Simulation summary

TiWCN in P-3m1, No. 164, +0.75% isotropic strain within the (0001) plane / WC / DOS at the Fermi level: 0.683 states/eV per atom
CuO in Fm-3m, at 4 GPa / r2SCAN / DOS at the Fermi level: 0.702 states/eV per atom / mean Fermi speed: 4.794 10⁵ m/s
ordered NiP0.5As0.5 in C2/m, No. 12 / PBEsol / DOS at the Fermi level: 0.435 states/eV per atom
Si2CGe in R3m, No. 160 / PBE / DOS at the Fermi level: 0.214 states/eV per atom / mean Fermi speed: 6.868 10⁵ m/s
SnPbAu4P4 in Amm2, No. 38, -1.5% isotropic strain within the (001) plane / PBE (remark: doubtful) / DOS at the Fermi level: 0.330 states/eV per atom
SnAuLu in P6_3mc, No. 186 / PBE / DOS at the Fermi level: 0.146 states/eV per atom
TiSiS2 in Pmm2, +0.5% uniaxial strain along [100] / PBE+D3(BJ) / DOS at the Fermi level: 0.185 states/eV per atom / mean Fermi speed: 4.354 10⁵ m/s / E(ε) − E(0): 0.163 meV/atom / uniaxial stress σ (positive in tension): 0.638 GPa
ZrHfN in Cmmm, No. 65, -2.4% biaxial strain parallel to (100), zero out-of-plane strain / r2SCAN+rVV10 / DOS at the Fermi level: 0.401 states/eV per atom
ordered Si0.5Ge0.5 in P6_3/mmc, No. 194, pressure: 4.5 GPa / PBEsol+SOC / DOS at the Fermi level: 0.329 states/eV per atom
V2Se2Te, sheet / PBEsol / DOS at the Fermi level: 0.723 states/eV per atom / spin polarisation in the vicinity of the Fermi level: 52.39 % / maximum local spin moment: 1.891 μB
theta-TaN / PBE / DOS at the Fermi level: 0.031 states/eV per atom
Sb2Ga2N3As in Cm, No. 8 / PBEsol / DOS at the Fermi level: 0.013 states/eV per atom